Simulation summary

1. monoclinic K3SrPu2O9 (Cm): r²SCAN+U net moment 0.07 μB per atom
2. La2V3Ge4 (P21/c): r2SCAN meta-GGA net moment 0.00 μB per atom